Simulation summary

Within r²SCAN, a Zn atom (bonded to 4 O; 3.77 Å from the defect) at an O vacancy holding two H (charge +2; as one H on metal and a hydroxyl; the missing O was bonded to 2 In and 2 Zn; nearest metals In at 2.1 Å, Zn at 2.1 Å, Zn at 2.4 Å, In at 2.8 Å and Zn at 3.0 Å) in amorphous In-Zn oxide (In:Zn = 1:2) (remark: such values missed their lab check; a learned potential made the glass) is found to have a C_Q (e²qQ/h) of ⁶⁷Zn of -16.5 MHz and an asymmetry parameter of the nuclear quadrupole interaction of 0.76.
N diffusion along the (11-22)[1-100] symmetric tilt grain boundary in hcp Ru was studied in RPBE (remark: the same calculation in r2SCAN missed its lab check), where its activation energy for diffusion along [1-100] (including any defect formation energy) equals 0.96 eV, its activation energy for diffusion along [11-2-3] (including any defect formation energy) equals 0.81 eV, its change in diffusion activation energy from bulk to boundary (direction of lowest activation energy) equals -0.06 eV and its effective boundary activation energy with segregation, Qgb + E_seg, minus the bulk activation energy (lowest-Q direction) equals -0.69 eV.